According to r2SCAN+rVV10, the band of the Mo-S stretch of SH bonded to Mo (mixed with the Mo-Cl stretch of Cl bonded to Mo; one mode per cell) at the reacting site after the step O-MoCl4* + H2S → O-MoCl3(SH)* + HCl (earlier: MoCl5 binds at O-H and loses Cl as HCl) on α-cristobalite SiO2(101) with a single-silanol density of 4.9 nm⁻² (slab model with a cell area of 1.6 nm²) (remark: such values missed their lab check in r2SCAN+rVV10; the product may have lower forms) has a harmonic vibrational wavenumber ν̃ of 430 1/cm and an ω_harm (D in place of H) of 431 1/cm.
At the hybrid DFT (HSE06) level, titanium at an interstitial site in bixbyite lanthanum oxide (remark: a lower state may be missing; this method missed its lab check on levels) shows a ZPL position for hole capture by a center of charge +3 of 3.06 eV, a lattice reorganization energy λ (h⁺ capture, initial q = +3) of 1.27 eV, an average vibrational quantum for hole capture by a center of charge +3 of 66 meV, a lower bound on the electron–phonon coupling strength (Huang–Rhys S) for hole capture at defect charge +3 of 19.3, a classical nonradiative hole-trapping barrier (defect charge +3 before capture) of 0.64 eV and a PL peak position for radiative hole capture by the +3 charge state of 1.80 eV.
According to a collision-limit estimate on PBE0-D3(BJ), the gas-phase reaction [InMe2(OAc)]2 → 2 InMe2(OAc) (remark: not checked against measurements) has a maximum possible log10 k∞ at 200 °C, k∞ in s⁻¹ of 10.4 and a maximum possible log10 k∞ at 300 °C, k∞ in s⁻¹ of 12.0.
According to DD-PBE0 on HSE06 geometries, Al on Hf's site next to Y on Zr's site in HfZrO4 (Pc) (polar orthorhombic phase, Hf and Zr in alternate (001) planes, charge -1, spin 1/2, about C1 symmetry, nucleus: Hf with 7 O at 2.03 to 2.28 Å, 4.63 Å from the atom with the most spin) (remark: this charge is never the stable one) has a spin density integrated over the atom's Voronoi cell of 0.001 electrons.
At the hybrid DFT (HSE06) level, a complex of an indium substitutional on hafnium and a nitrogen substitutional on oxygen in monoclinic hafnium oxide (charge +1, spin 1/2, on the O site with 3 Hf at a mean 2.08 Å, about C1 symmetry, nucleus: O with 3 Hf at 2.07 to 2.16 Å, 2.59 Å from the atom with the most spin) shows a spin-up minus spin-down p occupation in the atom's PAW sphere of 0.027 electrons.
According to hybrid DFT (HSE06), interstitial H near the interface of amorphous HfO2 on amorphous Al2O3 (2.7 Å into the amorphous HfO2 from interface 1, bonded to 1 O at charge +1, bonded to 2 Hf at charge -1) (remark: one site in one model; includes a wider rearrangement of the stack; its depth differs with its charge; this method missed its lab check) has a thermodynamic transition level ε(+1/-1) relative to the valence band maximum of amorphous HfO2 of 3.64 eV, a (+1/-1) charge transition level below the CBM of amorphous HfO2 of 1.92 eV, a thermodynamic transition level ε(+1/-1) relative to the valence band maximum of amorphous Al2O3 of 3.80 eV and a (+1/-1) charge transition level below the CBM of amorphous Al2O3 of 1.64 eV.
According to HSE06 on r2SCAN geometries, a Zn atom (bonded to 4 O; 3.43 Å from the defect) at interstitial H (charge +1; as a hydroxyl; nearest metals Ga at 2.4 Å, Ga at 2.5 Å, Zn at 2.6 Å, Zn at 2.7 Å and Ga at 2.9 Å) in amorphous multicomponent oxide with In, Ga and Zn cations in a mole ratio of 1:3:6 (remark: such values missed their lab check; a learned potential made the glass) has a ⁶⁷Zn quadrupole coupling constant (C_Q) of -15.6 MHz.
According to HSE06 (partly with r2SCAN force constants) + T-matrix, F on O's site in rutile GeO2 (P42/mnm) (charge +1) (remark: not checked against measurements; the defect's scattering is probably a little low; a charged defect's resonance can depend on the cell's size) has a lowest resonant phonon-scattering frequency, sharp or broad, from the scattering phase shifts of 8.7 THz.
According to DFT (r2SCAN), titanium at an interstitial site in ordered Mg0.25Zn0.75Se (P-43m) (atomically ordered alloy) has a shortest Ti–Se bond length, q = +4 of 2.40 Å, a shortest Ti–Se bond length, q = +3 of 2.48 Å, a shortest Ti–Se bond length, q = +2 of 2.72 Å and a shortest Ti–Zn bond length, q = +1 of 2.67 Å.
At the rev-vdW-DF2 level, hydrogen loss from adsorbed CH3CH(CH3)OH (CH3CH(CH3)OH* → CH3C(CH3)OH* + H*) on the Rh(111) slab carrying 1.9 preadsorbed C5H4Me groups per nm² (periodic surface cell of 1.57 square nanometres) (remark: this method missed its lab check on clean surfaces' barriers) shows an ETS − EIS, with the adsorbed reactant as initial state of 0.79 eV.
According to DFT-PBEsol, Zn 2-atom cluster supported on TiN(111) with a complete O layer occupying the next layer of N sites (most stable cluster geometry obtained, surface reaction not included) (remark: the same calculation in r2SCAN+rVV10 missed its lab check; an idealized termination) has a cluster binding energy per atom vs. separated adatoms on the surface (positive = bound) of 0.57 eV, a reaction energy for cluster(N) → cluster(N−1) + isolated adatom, all adsorbed of 1.14 eV, an energy per atom relative to the bulk metal of 0.95 eV and an energy released per atom on forming the adsorbed cluster from free gas-phase atoms (positive if exothermic) of 0.63 eV.
According to r2SCAN-D4/SMD//B3LYP-D4, the aqueous cleavage of the Si-C bond of Si(OH)3-CH3 (a cluster model of a low-k organosilicate) by water (1 further explicit water, in pure water, direct path with no adduct) (remark: this method missed its lab check) has a Δ‡G at 25 °C (greatest increase from the reactants or any preceding local minimum) of 189.8 kJ/mol and a log10(k_Eyring/s⁻¹) per bond at 25 °C in pure water of -20.5.
At the r2SCAN on r2SCAN+rVV10 geometries level, the reaction Ge-S + H2 → Ge-H + H-S of one molecule with one Ge-S bond in amorphous GeS2 (at one 2.22 Å bond picked as typical, with the attacked Ge bonded to 4 S, and the leaving S to 2 Ge at an angle of 106° to the bond) (remark: not checked against measurements; a learned potential made the glass) shows an energy of the molecular precursor state relative to the gas-phase molecule plus the empty glass of 0.01 eV.
According to harmonic transition-state theory on r2SCAN+rVV10//rev-vdW-DF2, the elementary step Si2H6(ad) → SiH3SiH2(ad) + H(ad) on acac-modified Mo(110) (ligand density 2.3 nm⁻²) (1.75 nm² cell, acac: acetylacetonate) (remark: the same calculation in rev-vdW-DF2 missed its lab check on clean surfaces' barriers; an adsorbed state may be short-lived; the layer has a lower arrangement that the search missed; further bonds break past the saddle) has a common logarithm of the rate constant of the back reaction in s⁻¹ per site, at 300 °C and unit coverages of -0.3.
According to DFT (r2SCAN), a Zn atom (bonded to 3 O; to 4 O without the defect; 1.93 Å from the defect) at an O vacancy (charge 0; the missing O was bonded to 4 Zn; nearest metals Zn at 1.7 Å, Zn at 1.8 Å, Zn at 1.9 Å, Zn at 2.1 Å and Zn at 3.2 Å) in amorphous In-Zn oxide (In:Zn = 1:5) (remark: such values missed their lab check; a learned potential made the glass; it may ionize in a larger cell) has a ⁶⁷Zn quadrupole coupling constant (C_Q) of 24.9 MHz and a quadrupole asymmetry parameter η of 0.16.
At the hybrid DFT (HSE06) level, interstitial Si near the interface of Si4O5N2 on Si(001) (1.6 Å into the Si from interface 1, bonded to 1 N + 1 O + 1 Si at charge +2, bonded to 2 Si at charge -1) (remark: one site in one model; its depth differs with its charge) shows a net spin moment of the cell at charge +2 of 0.00 μ_B, a length of the shortest bond formed by the Si atom, with O, charge state +2 of 1.793 Å and an intrinsic atomic orbital charge, Si atom, q = +2 of 0.65 e.